{"formula": "AuSrP", "sg": "#187", "xc": "HSE06", "computed band-gap energy (incl. SOC) [eV]": 0.00}
{"formula": "Hf4C2Se", "sg": "#166", "xc": "r2SCAN", "computed band-gap energy (incl. SOC) [eV]": 0.00}